HISS run on V_O with added Cl near the a-HfO2/a-SiO2 interface, 1.2 Å into the a-HfO2 from interface 1 (remark: one site in one model; a metastable level in HSE06; the glass itself may hold the carrier; the same calculation in HSE06 missed its lab check) finished: ε(0/-1) − E_VBM, a-HfO2 = 5.40 eV